Computed values

AgAuCuGa2 (Fmm2) | HSE06 (remark: doubtful: it includes the strain energy of another functional's geometry) | energy of mixing from Ag2CuGa2 and Au2CuGa2 in the I4mm structure: -12.16 meV/atom